{"compound": "HfZrTi2O8", "space_group": "P422", "method": "MN15", "calculated Eg^dir [eV]": 6.677}
{"compound": "Mo3S4Se2", "space_group": "Cm", "system": "+1.5% isotropic strain within the (001) plane", "method": "r²SCAN+D3(BJ)", "calculated Eg^dir [eV]": 1.342}